DFT results

compound & case & functional & remark & distance from the attacked Se to the leaving Se [Å] & distance from the attacked Se to the molecule's F [Å] & distance from the molecule's F to the transferred H [Å] & distance from the leaving Se to the transferred H [Å] \\
\hline
a-As$_{2}$Se$_{3}$ & reaction Se-Se + HF → Se-F + H-Se of one molecule with one Se-Se bond, at one 2.37 Å bond picked as typical, with the attacked Se bonded to 1 Se and 1 As, and the leaving Se to 1 Se and 1 As at an angle of 90° to the bond, with the molecule beside it, before it reacts & r2SCAN+rVV10 & a learned potential made the glass & 2.34 & 3.07 & 0.96 & 3.11 \\